Simulation summary

the decomposition of surface-bound CH3N(CH3)CHCH2 to surface-bound N(CH3)2 and CH2CH on aluminum-terminated NiAl(100) was studied in optB88-vdW//rev-vdW-DF2 (remark: not checked against measurements), where its reaction energy at infinite separation of the adsorbed species equals -0.46 eV.